DFT results

Task: estimate the harmonic transition-state theory on optB88-vdW//rev-vdW-DF2 result for the reaction MoH2(cyclo[C(CHCH3)CHCHCHCH])(EtCp)* → MoH2(EtCp)* + cyclo[C(CHCH3)CHCHCHCH]* on Mo(110) (remark: the same calculation in rev-vdW-DF2 missed its lab check on barriers; an adsorbate's ring lies on the surface, and has nearly left its metal).
Answer: log10 of the forward rate constant in s⁻¹ (200 °C) 11.0, log10 of the forward rate constant in s⁻¹ (300 °C) 11.4 and log10 of the forward rate constant in s⁻¹ (400 °C) 11.6

Q: What does HSE06 ΔSCF on r2SCAN geometries give for a nearest-neighbor Al_Hf–La_Hf pair in ordered Hf0.5Zr0.5O2 [Pc] (polar orthorhombic phase, Hf and Zr in alternate (001) planes, charge -2, atom: O with 1 Al at 1.85 Å, 1 Zr at 2.04 Å and 1 La at 2.31 Å, 1.8 Å from the defect) (remark: such values missed their lab check)?
A: The core-level O 1s binding-energy shift (relative to the same site in the perfect crystal) is -0.56 eV and the core-level O 1s binding-energy shift (relative to the mean over O's sites in the perfect crystal) is -0.80 eV.

Task: estimate the r2SCAN+rVV10 result for the reaction Cl* + SiMe3* → SiMe3Cl (ligand's removal by a reducing agent's fragment; following SiMe3Cl → SiMe3* + Cl*; the grafted Si is bonded to three Ta of the surface) on adsorbate-free Ta(110) (surface cell area 1.23 nm²) (remark: not checked against measurements).
Answer: reaction energy (to the separated products) 3.05 eV, reaction energy (to the adsorbed products, before desorption) 2.14 eV and desorption energy of the gaseous product 0.91 eV

Q: What does HSE06 (relaxed in HSE06) + transition-state theory with r2SCAN prefactors give for H at an interstitial site in amorphous In-Ge oxide (In:Ge = 5:1 at. ratio) (structure 3, 155 atoms per cell) (remark: a learned potential made the glass; the activation energy is too high, to judge by measurements on In-Ga-Zn oxides)?
A: The activation energy of the defect's diffusivity (charge +1, 100 to 400 °C) is 1.24 eV and the log10 of the diffusivity's Arrhenius prefactor in cm²/s (charge +1, 100 to 400 °C) is -0.8.

Q: What does HSE06 give for a Sr_Ga center in monoclinic Ga2O3 (charge 0, spin 1/2, on the Ga site with 6 O at a mean 2.00 Å, about C1 symmetry, nucleus: O with 2 Ga at 1.90 to 2.09 Å and 1 Sr at 2.39 Å, with the most spin) (remark: a lower, rearranged state exists)?
A: The principal ¹⁷O hyperfine value (smallest in size) is 13.1 MHz, the principal ¹⁷O hyperfine value (middle in size) is 15.0 MHz, the principal ¹⁷O hyperfine value (largest in size) is -288 MHz and the core-polarization part of the isotropic ¹⁷O hyperfine coupling is 85.9 MHz.

Q: What does HSE06 on r2SCAN geometries give for a Zn atom (neighbours O at 1.91, 1.98, 2.01 and 2.10 Å; nearest metal Zn at 2.71 Å; 2.88 Å from the defect) at interstitial H (charge +1; as a hydroxyl; nearest metals Zn at 2.4 Å, Zn at 2.5 Å, Zn at 2.5 Å, Zn at 2.6 Å and Zn at 2.8 Å) in amorphous GaZnO_x (Ga/Zn = 1/5) (remark: such values missed their lab check; a learned potential made the glass; includes a lasting rearrangement of the glass)?
A: The quadrupole coupling C_Q of ⁶⁷Zn is -24.4 MHz and the field-gradient asymmetry η is 0.45.

Task: estimate the RPBE//rev-vdW-DF2 result for SiH3SiH2SiH2 on dmap-precovered Ni/Si-terminated NiSi(111) (1.9 dmap/nm²) (1.54 nm² cell, dmap: 1-dimethylamino-2-propoxide) (remark: the same calculation in rev-vdW-DF2 missed its lab check on clean surfaces; the layer has a lower arrangement that the search missed).
Answer: formation energy (against SiH4(g) and H2(g)) -0.59 eV

Q: What does PBEsol give for the band of the bend of CH bonded to two C and Ru (mixed with the C-C stretch of CH bonded to two C and Ru; the 5th highest in wavenumber of 7 such; one mode per cell) at the reacting site after the step RuCp2 → Ru(C5H5)* + C5H5* on clean (0001) surface of ruthenium (1.0 nm² supercell) (remark: such values missed their lab check in r2SCAN+rVV10; the product may have lower forms)?
A: The harmonic wavenumber is 931 cm-1.

Q: What does RPBE on rescaled r2SCAN geometries give for a F_i center in NiSi2 [Fm-3m] (F absorbed from F2 gas into its preferred site, coordinated to 8 Si and 6 Ni) (remark: not checked against measurements)?
A: The solution energy (without zero-point energy) is -0.04 eV and the solution energy (with zero-point energy from r2SCAN) is -0.03 eV.

Q: What does PBEsol on HSE06 geometries give for a nearest-neighbor Se_Si–F_i pair in Si (charge 0, spin 1/2, about Cs symmetry, nucleus: Si with 1 F at 1.62 Å and 3 Si at 2.32 to 2.33 Å, 4.44 Å from the atom with the most spin) (remark: probably depends on the cell's size; sensitive to the k-mesh)?
A: The net spin on the atom (in its Voronoi cell) is 0.020 electrons.

Q: What does harmonic transition-state theory on rev-vdW-DF2 give for the dissociation of adsorbed SiHCl3 into adsorbed SiHCl2 and adsorbed Cl on the Si-terminated (110) surface of Mo3Si precovered with 8.9 Cl per nm² (1.35 nm² surface supercell) (remark: this method missed its lab check on clean surfaces' barriers; the layer rearranges into a higher form than its reference, and a lower one may exist; the saddle has no imaginary mode on a rigid slab; the surface itself rearranges; DFT didn't follow the whole path; the saddle is mainly another motion than the bond's breaking)?
A: The log10 of the backward rate constant in s⁻¹ (300 °C, per site at unit coverages) is 2.3.

Q: What does r2SCAN with HSE06 band edges give for a Re_Zr center in TiZrPb2O6 [R3m] (remark: spin-orbit coupling matters here, and is left out; less sure for a partly filled d or f shell; a charge may not be stable; the host's gap is unsure)?
A: The transition level above valence band (+3/+2) is 1.91 eV, the transition level below conduction band (+3/+2) is 1.97 eV, the transition level above valence band (+2/+1) is 2.11 eV, the transition level below conduction band (+2/+1) is 1.77 eV, the transition level above valence band (+1/0) is 2.17 eV and the transition level below conduction band (+1/0) is 1.71 eV.